Calculated properties

DFT-r2SCAN run on hexagonal zirconium disulfide (space group P63/mmc, #194) (remark: doubtful: it includes the strain energy of another functional's geometry) finished: energy difference ΔE with respect to the Fm-3m phase = -65.31 meV per atom